DFT results

reaction Ti(N(CH3)2)2* → Ti(N(CH3)2)* + N(CH3)2* on Al-terminated Al3Ti(110) / harmonic transition-state theory on rev-vdW-DF2 (remark: this method missed its lab check on barriers; the program warned about an electronic state) / log10 of the backward rate constant in s⁻¹ (300 °C, per site at unit coverages): 9.9